{"formula": "ordered Nb0.5Ta0.5Mo2", "sg": "No. 35", "xc": "PET-OMAD-S (machine-learned potential)", "formation energy from the elements [eV atom⁻¹]": -0.05}
{"formula": "HfRuCoP2", "sg": "No. 119", "xc": "HSE06", "remark": "doubtful: it includes the strain energy of another functional's geometry", "formation energy from the elements [eV atom⁻¹]": -0.83}
{"formula": "Ti2Pd3", "sg": "No. 12", "xc": "r2SCAN", "formation energy from the elements [eV atom⁻¹]": -0.59}
{"formula": "ZnNi2V2O8", "sg": "No. 64", "xc": "r2SCAN+rVV10", "formation energy from the elements [eV atom⁻¹]": -2.07}
{"formula": "Ca6Mg2CuAg3", "sg": "No. 107", "xc": "AM05", "remark": "doubtful: it includes the strain energy of another functional's geometry", "formation energy from the elements [eV atom⁻¹]": -0.14}
{"formula": "WSnS2Se2", "sg": "No. 160", "xc": "RPA@r2SCAN", "formation energy from the elements [eV atom⁻¹]": -0.39}
{"formula": "ZrWN2", "sg": "P-6m2", "xc": "vdW-DF3-opt1", "remark": "doubtful: it includes the strain energy of another functional's geometry", "formation energy from the elements [eV atom⁻¹]": -0.99}
{"formula": "LaGd2Pb9", "sg": "No. 164", "xc": "SevenNet-l3i5 (machine-learned potential)", "formation energy from the elements [eV atom⁻¹]": -0.37}